Computed values

r2SCAN+D4 predicts that Al₄Ga₃Sr (P4/mmm) has a density of states within about 0.2 eV of the Fermi level of 0.205 states/eV per atom.